| Compound | Symmetry | Method | Result |
|---|---|---|---|
| scandium selenite | P6_3/m | r2SCAN | effective mass of electrons in the (001) plane 2.2 mₑ; me*[001] 0.71 mₑ |
| BaMoF5 | P2_12_12_1 | r2SCAN+U | electron effective mass along b 3.2 mₑ; me*[001] 5.2 mₑ; electron effective mass along a 7.3 mₑ |
| CaMnCl4 | P2/m | r2SCAN+U+rVV10 | electron effective mass along b 0.75 mₑ; electron effective mass along [10−1] 10 mₑ |
| Sr3Ti2O5F4 | I4/mmm | r2SCAN | effective mass of electrons in the (001) plane 0.44 mₑ |
| hafnium pyrophosphate | P-1 | r2SCAN | effective mass of electrons at an angle of 17° to [01−1] 1.7 mₑ; me* at 25° from b 1.9 mₑ; electron effective mass at 9° from the normal to the bc plane 2.4 mₑ |
| Ba2Cu2S3 | C2/m | r2SCAN+rVV10 | electron effective mass at 18° from the normal to the ab plane 0.37 mₑ; electron effective mass along b 0.42 mₑ; electron effective mass at 18° from the a axis 0.58 mₑ |
| VTc2O9 | Cmc2_1 | r2SCAN+rVV10 | electron effective mass along a 0.95 mₑ; me*[001] 4.3 mₑ; electron effective mass along b 15 mₑ |
| K2MnTiS4 | Fddd | r2SCAN+rVV10 | electron effective mass along a 1.2 mₑ; electron effective mass along b 3.3 mₑ; me*[001] 39 mₑ |
| BeGaF5 | C2/c | r2SCAN | me*[001] 0.62 mₑ; conduction-band effective mass along the bc-plane normal 0.70 mₑ; electron effective mass along b 0.74 mₑ |
| Tb3Si2O6Cl5 | C2/m | r2SCAN | electron effective mass along b 0.67 mₑ; electron effective mass along a 4.4 mₑ; conduction-band effective mass normal to the (001) plane 14 mₑ |
| C14H15NO2S | P-1 | r2SCAN+rVV10 | effective mass of electrons at an angle of 14° to [110] 5.1 mₑ; effective mass of electrons at an angle of 15° to [1−10] 7.9 mₑ; electron effective mass at 4° from the normal to the ab plane 38 mₑ |
| C4H6O3 | P21/c | r2SCAN+rVV10 | me* at 5° from c 1.4 mₑ; electron effective mass along b 5.0 mₑ; electron effective mass at 5° from the normal to the bc plane 6.1 mₑ |